We ran HSE06 on Ru on In's site in amorphous In2O3 (remark: this method missed its lab check; a learned potential made the glass; only 3 of 6 sites gave a value) and found that its standard deviation over sites of the vertical charge transition level above the VBM, charge -1 to 0 is 0.62 eV.
When silicon on the oxygen site (Si_{O}) in a-Si-N-O (40 at.% N and 20 at.% O, balance Si) is calculated with HSE06 (remark: this method missed its lab check in oxides; a learned potential made the glass), the standard deviation over sites of the vertical charge transition level above the VBM, charge +2 to +1 is 0.72 eV, the standard deviation over sites of the vertical charge transition level above the VBM, charge +1 to +2 is 0.66 eV, the standard deviation over sites of the vertical charge transition level above the VBM, charge +1 to 0 is 0.64 eV, the standard deviation over sites of the vertical charge transition level above the VBM, charge 0 to +1 is 0.77 eV, the standard deviation over sites of the vertical charge transition level above the VBM, charge -1 to 0 is 0.47 eV and the standard deviation over sites of the vertical charge transition level above the VBM, charge -1 to -2 is 0.47 eV.